First-principles data

Within r2SCAN+rVV10, a shorted capacitor of polar (Pca21) ZrO2 (001) between Ta-ended TaC(111) electrodes (8 cation planes thick, rock-salt TaC strained to fit the film, abrupt single-domain model, polarization counted from cubic fluorite, planes counted from the interface that the polarization points away from) (remark: not checked against measurements) is found to have a cation–anion polar displacement along the film normal in cation plane 2 of 0.30 Å, a cation–anion polar displacement along the film normal in cation plane 3 of 0.32 Å, a cation–anion polar displacement along the film normal in cation plane 4 of 0.32 Å, a cation–anion polar displacement along the film normal in cation plane 5 of 0.33 Å, a cation–anion polar displacement along the film normal in cation plane 6 of 0.33 Å and a cation–anion polar displacement along the film normal in cation plane 7 of 0.33 Å.
Within r2SCAN+rVV10, a ferroelectric o-phase (Pca21) Hf0.5Zr0.5O2 (001) layer between two grounded N-terminated MoN (0001) contacts (8 cation planes thick, ordered alloy, NiAs-type MoN strained to fit the film, abrupt single-domain model, polarization counted from cubic fluorite, planes counted from the interface that the polarization points away from) (remark: not checked against measurements; the electrode is strained by up to 8.1%; an electrode reconstructed) is found to have a cation–anion polar displacement along the film normal in cation plane 2 of 0.26 Å, a cation–anion polar displacement along the film normal in cation plane 3 of 0.30 Å, a cation–anion polar displacement along the film normal in cation plane 4 of 0.31 Å, a cation–anion polar displacement along the film normal in cation plane 5 of 0.32 Å, a cation–anion polar displacement along the film normal in cation plane 6 of 0.33 Å and a cation–anion polar displacement along the film normal in cation plane 7 of 0.33 Å.
Within r2SCAN+rVV10, a ferroelectric o-phase (Pca21) Hf0.5Zr0.5O2 (001) layer between two grounded W (110) contacts (8 cation planes thick, ordered alloy, bcc W strained to fit the film, abrupt single-domain model, polarization counted from cubic fluorite, with 1/6 O removed for each outermost cation at its top interface, polarized away from the top interface, planes counted from the interface that the polarization points away from) (remark: not checked against measurements) is found to have a cation–anion polar displacement along the film normal in cation plane 2 of 0.30 Å, a cation–anion polar displacement along the film normal in cation plane 3 of 0.31 Å, a cation–anion polar displacement along the film normal in cation plane 4 of 0.31 Å, a cation–anion polar displacement along the film normal in cation plane 5 of 0.31 Å, a cation–anion polar displacement along the film normal in cation plane 6 of 0.32 Å and a cation–anion polar displacement along the film normal in cation plane 7 of 0.32 Å.
Within r2SCAN+rVV10, a ferroelectric o-phase (Pca21) Hf0.5Zr0.5O2 (001) layer between two grounded Mo (110) contacts (8 cation planes thick, ordered alloy, bcc Mo strained to fit the film, abrupt single-domain model, polarization counted from cubic fluorite, with 1 O added for each outermost cation at its top interface, polarized toward the top interface, planes counted from the interface that the polarization points away from) (remark: not checked against measurements) is found to have a cation–anion polar displacement along the film normal in cation plane 2 of 0.27 Å, a cation–anion polar displacement along the film normal in cation plane 3 of 0.29 Å, a cation–anion polar displacement along the film normal in cation plane 4 of 0.29 Å, a cation–anion polar displacement along the film normal in cation plane 5 of 0.29 Å, a cation–anion polar displacement along the film normal in cation plane 6 of 0.29 Å and a cation–anion polar displacement along the film normal in cation plane 7 of 0.29 Å.
Within r2SCAN+rVV10, a ferroelectric o-phase (Pca21) Hf0.5Zr0.5O2 (001) layer between two grounded Hf (0001) contacts (8 cation planes thick, ordered alloy, hcp Hf strained to fit the film, abrupt single-domain model, polarization counted from cubic fluorite, planes counted from the interface that the polarization points away from) (remark: not checked against measurements; the electrode is strained by up to 5.1%) is found to have a cation–anion polar displacement along the film normal in cation plane 2 of 0.30 Å, a cation–anion polar displacement along the film normal in cation plane 3 of 0.31 Å, a cation–anion polar displacement along the film normal in cation plane 4 of 0.31 Å, a cation–anion polar displacement along the film normal in cation plane 5 of 0.32 Å, a cation–anion polar displacement along the film normal in cation plane 6 of 0.32 Å and a cation–anion polar displacement along the film normal in cation plane 7 of 0.32 Å.
a ferroelectric o-phase (Pca21) Hf0.5Zr0.5O2 (001) layer between two grounded Ta-terminated TaN (111) contacts (8 cation planes thick, ordered alloy, rock-salt TaN strained to fit the film, abrupt single-domain model, polarization counted from cubic fluorite, polarized from bottom to top, with one O vacancy in the outermost layer at the bottom interface, one per 79 Å², neutral cell, planes counted from the interface that the polarization points away from) was studied in r2SCAN+rVV10 (remark: not checked against measurements; an electrode reconstructed), where its cation–anion polar displacement along the film normal in cation plane 2 equals 0.31 Å, its cation–anion polar displacement along the film normal in cation plane 3 equals 0.32 Å, its cation–anion polar displacement along the film normal in cation plane 4 equals 0.33 Å, its cation–anion polar displacement along the film normal in cation plane 5 equals 0.33 Å, its cation–anion polar displacement along the film normal in cation plane 6 equals 0.33 Å and its cation–anion polar displacement along the film normal in cation plane 7 equals 0.33 Å.
Within r2SCAN+rVV10, a shorted capacitor of polar (Pca21) Hf0.5Zr0.5O2 (001) on W(110) and under Mo(110) (8 cation planes thick, ordered alloy, bcc W and bcc Mo strained to fit the film, abrupt single-domain model, polarization counted from cubic fluorite, polarized toward the top interface, planes counted from the interface that the polarization points away from) (remark: not checked against measurements) is found to have a cation–anion polar displacement along the film normal in cation plane 2 of 0.27 Å, a cation–anion polar displacement along the film normal in cation plane 3 of 0.29 Å, a cation–anion polar displacement along the film normal in cation plane 4 of 0.29 Å, a cation–anion polar displacement along the film normal in cation plane 5 of 0.29 Å, a cation–anion polar displacement along the film normal in cation plane 6 of 0.29 Å and a cation–anion polar displacement along the film normal in cation plane 7 of 0.29 Å.
Within r2SCAN+rVV10, a ferroelectric o-phase (Pca21) HfO2 (001) layer between two grounded Ti-terminated TiN (111) contacts (monodomain film 4 cation layers thick, rock-salt TiN strained into registry with it, atomically sharp interfaces, cubic fluorite taken as zero polarization, layer count starting next to the electrode that P points away from) (remark: not checked against measurements) is found to have a cation–anion polar displacement along the film normal in cation plane 2 of 0.28 Å and a cation–anion polar displacement along the film normal in cation plane 3 of 0.29 Å.
Within r2SCAN+rVV10, a ferroelectric o-phase (Pca21) Hf0.5Zr0.5O2 (001) layer between two grounded Ti-terminated TiN (111) contacts (8 cation planes thick, ordered alloy, rock-salt TiN strained to fit the film, abrupt single-domain model, polarization counted from cubic fluorite, polarized from bottom to top, with one O moved from the film's outermost layer into the electrode at the bottom interface, one per 79 Å², neutral cell, planes counted from the interface that the polarization points away from) (remark: not checked against measurements; an electrode reconstructed; the vacancy moved or changed its form; the defect is spread over several sites; the film became distorted at an interface) is found to have a cation–anion polar displacement along the film normal in cation plane 2 of 0.25 Å, a cation–anion polar displacement along the film normal in cation plane 3 of 0.26 Å, a cation–anion polar displacement along the film normal in cation plane 4 of 0.26 Å, a cation–anion polar displacement along the film normal in cation plane 5 of 0.26 Å, a cation–anion polar displacement along the film normal in cation plane 6 of 0.26 Å and a cation–anion polar displacement along the film normal in cation plane 7 of 0.17 Å.
a ferroelectric o-phase (Pca21) Hf0.5Zr0.5O2 (111) layer between two grounded Ru (0001) contacts (6 cation planes thick, ordered alloy, hcp Ru strained to fit the film, abrupt single-domain model, polarization counted from cubic fluorite, with Y in place of all the outermost cations and 1/2 O removed for each outermost cation at its top interface, polarized away from the top interface, planes counted from the interface that the polarization points away from) was studied in r2SCAN+rVV10 (remark: not checked against measurements), where its cation–anion polar displacement along the film normal in cation plane 2 equals 0.14 Å, its cation–anion polar displacement along the film normal in cation plane 3 equals 0.15 Å, its cation–anion polar displacement along the film normal in cation plane 4 equals 0.15 Å, its cation–anion polar displacement along the film normal in cation plane 5 equals 0.15 Å and its cation–anion polar displacement along the film normal in cation plane 6 equals 0.20 Å.